We ran DFT (r2SCAN) on interstitial C at the Σ9 (221)[1-10] symmetric tilt grain boundary in fluorite CoSi2 (solute coverage of 0.79 nm⁻²) (remark: not checked against measurements) and found that its lowest segregation energy relative to the same kind of site in bulk CoSi2 (negative if bound) is -0.46 eV.